Simulation summary

1. Cd2 O4 Sn1, slab cut parallel to the (010) plane, thickness ≈ 10 Å: PBEsol lattice constant a 3.194 Å, lattice constant b 5.564 Å, mean distance to the nearest neighbour 2.102 Å, height between the outermost atoms 8.684 Å
2. CdMnSe2 (space group R3m), (11-20) surface, 6.4 Å film: PBE net moment 1.25 μB per atom